| Formula | Symmetry | Method | Conduction-band effective mass [m_0] |
|---|---|---|---|
| C20H12Cl2N2Pd | P-1, #2 | r2SCAN+rVV10 | 2.40 |
| KRhSnO4 | Imma, #74 | r2SCAN | 0.96 |